monoclinic SnIn2PdCu5Sb in #6 | PBEsol | average volume per atom: 17.0 Å³/atom
TiMoC in I41md, (110) surface, 7.5 Å film | r²SCAN+SOC | specific surface energy: 2.92 J m-2